Calculated properties

[HSE06 hybrid DFT] Rb₃ErF₆ (rubidium erbium fluoride) (Fm3̄m, #225) (remark: 4f levels left out): calculated band gap = 7.9 eV
[HSE06 hybrid DFT] Y₂WO₆ (yttrium tungsten oxide) (P4₂/mnm, #136): calculated band gap = 4.1 eV
[HSE06 hybrid DFT] YSb₃S₆ (P2₁/m, #11): calculated band gap = 1.6 eV
[HSE06 hybrid DFT] CdZnTe₂ (cadmium zinc telluride) (I4̄2d, #122): calculated band gap = 1.8 eV